Computed values

At the DFT-r2SCAN level, a neutral vacant Ca site in CaLaPd5As2 (P4/mmm, #123) (supercell size: 36 atoms) shows a mean radial displacement of the defect's first coordination shell (positive outward) of -0.103 Å and a largest displacement magnitude among host-lattice atoms of 0.169 Å.
At the DFT-HSE06 level, LaPdAuSn2 (P4/nmm, #129) shows a near-Fermi-level density of states (DOS, window half-width ≈ 0.2 eV) of 0.328 states/eV per atom.
According to PBE0-1/3, neutral Cu at an interstitial site in CaCoS2O8 (C2/m, #12) (supercell size: 36 atoms) has a calculated ε(lowest unoccupied) − ε(highest occupied) of 2.453 eV, a net spin magnetization integrated over the cell of 8 Bohr magnetons and a largest on-site spin moment of 2.736 Bohr magnetons.
According to PBEsol+D3, the (11-20) SrCa2N2 surface (P-3m1, #164) (11.8 Å thin film) (remark: doubtful: it includes the strain energy of another functional's geometry) has a surface formation energy of 1.4 J m⁻².
At the sX-LDA level, Mg2Pd4Pt2B (I4/mmm, #139) shows a near-Fermi-level density of states (DOS, window half-width ≈ 0.4 eV) of 0.167 states/eV per atom.
At the vdW-DF-cx level, Zn3SSe2 (Cc, #9) shows a direction-averaged hole mass mh (harmonic mean) of 0.282 m_e.
At the optPBE-vdW level, a slab model of the (110) surface of WRu2Si (~8 Å thick, indexed on the ordered crystal's axes, outermost Ru replaced by Fe) shows a net magnetic moment μ of 0.3 μB per atom.
According to AM05, the (100) Na2LiPSe4 surface (I-4, #82) (7.1 Å thin film) has a calculated band gap Eg of 2.1 eV.
At the DFT-PBEsol level, Ga substituting for Cd (next to 4 Se) in Cd3Se2Te (P31m) (1 in 18) shows a substitution energy of 0.7 eV.
At the DFT-r2SCAN level, Au6In2Sn (C2/m, #12) shows a separation of the closest pair of atoms of 2.795 Å.
According to DFT-HSE06, the (10-10) BaSr2Ag6 surface (P6/mmm, #191) (14.2 Å thin film) (remark: doubtful) has a near-Fermi-level density of states (DOS, window half-width ≈ 0.2 eV) of 0.297 states/eV per atom.
At the DFT (LDA) level, Pt-site vanadium in pyrite-type PtN2 (sublattice concentration 1/8) (remark: doubtful: the moment doesn't fit the electron count, so bands are partly filled on this k-mesh) shows a net spin magnetization integrated over the cell of 1.265 Bohr magnetons and a largest on-site spin moment of 1.325 Bohr magnetons.
At the PET-OMat-S (machine-learned potential) level, Ti2CoCu3Al2 (Pm) shows a G_VRH of 38.24 GPa, a Young's modulus (Voigt–Reuss–Hill average) of 104.5 GPa and a Poisson's ratio (Voigt–Reuss–Hill average) of 0.366.
At the DFT-HSE06 level, the (110) Nb3Rh surface (Fm-3m, #225) (6.8 Å thin film) shows a near-Fermi-level density of states (DOS, window half-width ≈ 0.2 eV) of 0.802 states/eV per atom.
According to optB88-vdW, a 2D sheet of WMo2ReS8 (Cm, #8) (1L) has a work function of 4.3 eV.
At the PET-OMat-S (machine-learned potential) level, TaSiP (P4/nmm, #129) shows an incompressibility of 175 GPa.
According to r2SCAN+rVV10, the (100) Al4PAs2Sb surface (I-42m, #121) (14.4 Å thin film) (remark: doubtful: it includes the strain energy of another functional's geometry) has a surface formation energy of 1.3 J m⁻².
According to DFT (LDA), a neutral Ga vacancy (next to 4 Al, 6 Ga and 2 Y) in YGa4Al (Pmma) (48-atom cell, from the pure elements) (remark: doubtful: it includes the strain energy of another functional's geometry) has a defect formation enthalpy ΔHf of 0.4 eV.
According to DFT-r2SCAN, a neutral Al antisite on the As site (site 3 of 6) in In4Al3PAs6 (R3m, #160) (42 atoms per supercell, pure elements as reference) has a defect formation enthalpy ΔHf of 3.0 eV.
At the DFT-PBEsol level, O-site S (next to 1 Ge and 1 Hf) in Sr3HfGe2O9 (P-3m1, #164) (sublattice concentration 1/27) shows a substitution energy of 4.3 eV.
According to HSEsol, a neutral vacant Br site in a sheet of AgBrCl (supercell size: 36 atoms) (remark: doubtful: the run may have ended in a false, metastable or unconverged electronic or spin state) has a work function of 7.0 eV.
At the DFT-PBEsol level, the (001) surface of Ag3Te2 (P-421m) (15.4 Å film) shows a surface formation energy of 0.3 J m⁻².
According to optPBE-vdW, Li2ZnSi (F-43m, #216) (remark: doubtful: the gap is so narrow that the bands may be inverted) has a conduction-band effective mass of 0.43 m_e.
At the r2SCAN+D3(BJ)-ATM level, Y-site Sr (site 2 of 4) in Y4Sc3InN8 (Imm2, #44) (sublattice concentration 1/8) (remark: doubtful) shows a net spin magnetization integrated over the cell of 0.481 Bohr magnetons and a largest on-site spin moment of 0.077 Bohr magnetons.